First-principles data

HISS gives the double perovskite La2CoPtO6(010) surface (11.6-Å-thick slab) a largest spin moment on one atom of 3.036 μB.
hybrid DFT (HSE06) predicts that the monoclinic MgCd2Te3(010) surface (Cc) (20.6-Å-thick slab) has a mean distance to the nearest neighbour of 2.790 Å, a distance between the film's outermost nuclei of 18.90 Å and a shortest distance between two atoms of 2.737 Å.